ωB97M-V//ωB97X-D3(BJ) run on gas-phase EI fragmentation C6F14 + e⁻ → [CF3CF2CFCF2CF2CF3]⁺ (rearrangement ion) + F + 2e⁻, parent molecule: perfluorohexane finished: thermodynamic threshold (T = 0 K) = 14.05 eV